PBE+D3(BJ) gives w-BN in P63mc (+3% biaxial strain in the (0001) plane) an energy difference ΔE with respect to the unstrained lattice of 32.83 meV per atom and a mean in-plane stress (negative in compression) of 27.85 GPa. rigid-ion Morse (force field) gives GeSi$_{3}$O$_{8}$ in P2/m (under biaxial strain of -1% in the (010) plane) an energy difference ΔE with respect to the unstrained lattice of 2.398 meV per atom and a mean in-plane stress (negative in compression) of -4.565 GPa. MACE-MPA-0 (machine-learned potential) predicts that Zn$_{2}$InAlO$_{5}$ in P6$_{3}$/mmc (under biaxial strain of +1% in the (0001) plane) has an energy difference ΔE with respect to the unstrained lattice of 1.733 meV per atom and a mean in-plane stress (negative in compression) of 2.288 GPa. DFT-LDA predicts that cubic perovskite caesium lead fluoride (under biaxial strain of +1% in the (001) plane) has an energy difference ΔE with respect to the unstrained lattice of 1.203 meV per atom and a mean in-plane stress (negative in compression) of 1.296 GPa. GGA-PBEsol gives Mg$_{2}$AsCl in R3m (under biaxial strain of -1.5% in the (0001) plane) an energy difference ΔE with respect to the unstrained lattice of 3.228 meV per atom and a mean in-plane stress (negative in compression) of -1.330 GPa. PET-OMAD-S (machine-learned potential) gives NiCuAl$_{3}$ in P3m1 ([1$\bar{1}$00]–[0001] shear strain: +2.4%) an energy difference ΔE with respect to the unstrained lattice of 1.894 meV per atom and a tangential stress of 1.782 GPa. optB88-vdW gives Mg$_{2}$OsH$_{6}$ in Fm$\bar{3}$m (under biaxial strain of +2% in the (111) plane) an energy difference ΔE with respect to the unstrained lattice of 3.297 meV per atom and a mean in-plane stress (negative in compression) of 3.144 GPa. GGA-PBEsol gives NaLiAl$_{2}$O$_{4}$ in C2/m ([001]–[010] shear strain: +2.4%) an energy difference ΔE with respect to the unstrained lattice of 2.154 meV per atom and a tangential stress of 3.245 GPa.